1. magnesium ditelluride (Pnnm): DFT-PBE net magnetic moment μ 0.00 Bohr magnetons per atom
2. MgCo2Sn (Fm-3m): DFT-r2SCAN net magnetic moment μ 0.00 Bohr magnetons per atom
3. LiMnVO5 (R3): r2SCAN+U (remark: the magnetic order is undecided) net magnetic moment μ 0.38 Bohr magnetons per atom
4. NbVC2 (R-3m): DFT-r2SCAN net magnetic moment μ 0.00 Bohr magnetons per atom